Computed values

We ran r2SCANh on kesterite Cu2ZnSnSe4 (I-4) and found that its theoretical occupied-unoccupied gap is 0.641 eV. When a Ge_Sn× center (next to 2 Ge and 2 Si) in SnGe2Si4 (Imm2) (supercell size: 28 atoms) is calculated with GFN1-xTB (tight binding), the theoretical occupied-unoccupied gap is 0.156 eV. When Pb substituting for Sn in Ag2HgSnSTe3 (Cm) (1 in 4) is calculated with MS-B86bl, the theoretical occupied-unoccupied gap is 0.000 eV. We ran DD-RSH-CAM on a Si_O center (6-fold site) in hexagonal La2O3 (P-3m1) (on 1 of 18 sublattice sites) (remark: doubtful: the k-mesh, or the interpolation on it, may be too coarse) and found that its theoretical occupied-unoccupied gap is 1.221 eV. We ran DFT (LDA) on a Sb_Se center in Cd2MgS2Se (Imm2) (on 1 of 5 sublattice sites) and found that its theoretical occupied-unoccupied gap is 0.000 eV. When Si substituting for Ga in GaVO4 (Pnc2) (25% Si) is calculated with DD-RSH-CAM, the theoretical occupied-unoccupied gap is 3.701 eV, the net μ_spin per cell is 1 μ_B and the largest atomic spin magnetic moment is 0.865 μ_B. We ran hybrid DFT (HSE06) on an In_As× center (site 2 of 2) in In6N3PAs2 (Cm) (supercell size: 36 atoms) and found that its theoretical occupied-unoccupied gap is 0.000 eV. We ran vdW-DF3-opt1 on Hg3SSe2 (Cmc2_1) and found that its theoretical occupied-unoccupied gap is 0.000 eV. When a neutral Co-on-Se antisite (site 3 of 6) in a sheet of PdCo2Ta4Se12 (38-atom cell) is calculated with DFT (r2SCAN), the theoretical occupied-unoccupied gap is 0.053 eV. When MoGe11N16 (P2/m) is calculated with MS0, the theoretical occupied-unoccupied gap is 0.220 eV. We ran r2SCAN+rVV10 on a neutral S-on-Mo antisite (site 2 of 3) in Mo2STe3 (P-6m2) (36-atom cell) and found that its theoretical occupied-unoccupied gap is 0.000 eV. We ran mTASK on a Rh_Mg center in CaIrO3-type MgSiO3 (on 1 of 12 sublattice sites) and found that its theoretical occupied-unoccupied gap is 1.369 eV. We ran DFT (LDA) on a Ge_Ga center (site 1 of 3) in Ga3In4P6As (R3m) (on 1 of 9 sublattice sites) and found that its theoretical occupied-unoccupied gap is 0.000 eV. We ran hybrid DFT (HSE06) on a Cs_Rb center (12-fold site) in ErRb3P2O8 (P-3m1) (x_Cs = 16.7%) and found that its theoretical occupied-unoccupied gap is 4.934 eV, its net μ_spin per cell is 6 μ_B and its largest atomic spin magnetic moment is 2.954 μ_B. When Sc substituting for Hf (site 4 of 4) in Hf4ZrS2Se8 (P3m1) (1 in 12) is calculated with HSE06+D3(BJ), the theoretical occupied-unoccupied gap is 0.000 eV. We ran mBEEF on an Al_Cr× center (next to 10 Al and 4 Cr) in Cr-Al compound CrAl (Pnma) (supercell size: 32 atoms) (remark: doubtful: the moment doesn't fit the electron count, so bands are partly filled on this k-mesh) and found that its theoretical occupied-unoccupied gap is 0.000 eV. We ran hybrid DFT (HSE06) on a Lu_Ba center in CuBaP2O7 (P-1) (on 1 of 4 sublattice sites) and found that its theoretical occupied-unoccupied gap is 0.177 eV, its net μ_spin per cell is 3 μ_B and its largest atomic spin magnetic moment is 0.776 μ_B. When an As_S center (site 1 of 2) in SnC2N2S2 (P-1) (on 1 of 8 sublattice sites) is calculated with DD-RSH-CAM, the theoretical occupied-unoccupied gap is 1.671 eV, the net μ_spin per cell is 1 μ_B and the largest atomic spin magnetic moment is 0.378 μ_B. When Tl2BeGeTe4 (I-42m) is calculated with DFT (PBEsol), the theoretical occupied-unoccupied gap is 0.127 eV and the theoretical max. energy gap near EF is 0.390 eV. When Bi substituting for Ge in GeSb4Se4 (P-3m1) (1 in 4) is calculated with optB88-vdW, the theoretical occupied-unoccupied gap is 0.000 eV. We ran PBE0 on an As_Se center (next to 1 Cu and 1 Nb) in potassium copper niobium selenide (KCu2NbSe4) (Pm) (on 1 of 16 sublattice sites) and found that its theoretical occupied-unoccupied gap is 1.698 eV, its net μ_spin per cell is 1 μ_B and its largest atomic spin magnetic moment is 0.307 μ_B. We ran DFT (PBEsol) on a P_i× center in indium gallium phosphide (In2GaP3) (P2_1) (supercell size: 24 atoms) and found that its theoretical occupied-unoccupied gap is 0.000 eV. We ran HISS on a Vac_Sb× center (site 1 of 4) in AlIn2PSb2 (P3m1) (supercell size: 48 atoms) (remark: doubtful: the moment doesn't fit the electron count, so bands are partly filled on this k-mesh) and found that its theoretical occupied-unoccupied gap is 0.000 eV, its net μ_spin per cell is 0.501 μ_B and its largest atomic spin magnetic moment is 0.047 μ_B. When P substituting for N (next to 3 Ga and 1 In) in InGa3N2As2 (R3m) (1 in 8) is calculated with DFT (r2SCAN), the theoretical occupied-unoccupied gap is 0.000 eV. When a Mn_Mo center (next to 8 Mo) in ordered W0.25Mo0.75 (Fm-3m) (on 1 of 24 sublattice sites) is calculated with DFT (r2SCAN) (remark: doubtful: the moment doesn't fit the electron count, so bands are partly filled on this k-mesh), the theoretical occupied-unoccupied gap is 0.000 eV. When a Pt_Ga center (site 1 of 2) in γ-GaSe (on 1 of 14 sublattice sites) is calculated with HSE06+D3(BJ), the theoretical occupied-unoccupied gap is 0.000 eV, the net μ_spin per cell is 1 μ_B and the largest atomic spin magnetic moment is 0.367 μ_B. When O substituting for N (site 3 of 4) in Ta4Nb3N7 (P-6m2) (14.3% O) is calculated with hybrid DFT (HSE06), the theoretical occupied-unoccupied gap is 0.000 eV. We ran hybrid DFT (HSE06) on a neutral As-on-Al antisite (next to 3 As and 1 Sb) in Al6As5Sb (C222) (24-atom cell) and found that its theoretical occupied-unoccupied gap is 0.147 eV. We ran hybrid DFT (HSE06) on an Ag_Hg center in HgCd5S4Se2 (P3m1) (on 1 of 4 sublattice sites) and found that its theoretical occupied-unoccupied gap is 0.000 eV. We ran HISS on a Vac_Te× center (site 2 of 7) in cadmium mercury zinc telluride (Cd2Hg3Zn2Te7) (Cm) (supercell size: 42 atoms) and found that its theoretical occupied-unoccupied gap is 0.575 eV. We ran hybrid DFT (HSE06) on an In_Ga center (next to 2 As and 2 Bi) in Ga4As3Bi (C2) (on 1 of 24 sublattice sites) and found that its theoretical occupied-unoccupied gap is 0.091 eV. When an Au_Hg center (next to 2 Se and 2 Te) in Hg3SeTe2 (Imm2) (on 1 of 15 sublattice sites) is calculated with hybrid DFT (HSE06), the theoretical occupied-unoccupied gap is 0.000 eV.